First-principles data

compound  space group  case  method  result  measured
2H-WS₂  -  +1.5% strain applied along the [11-20] axis  HSE06+D3(BJ)  calculated smallest direct gap 2.156 eV  unstrained WS2 (P63/mmc): smallest direct gap 1.98 eV (300 K, A exciton transition energy, exciton binding not added)
ordered In₀.₂₅Ga₀.₇₅N  No. 25  -  GGA-PBEsol  lowest optical phonon at the zone centre (negative if imaginary) 110.0 cm⁻¹  -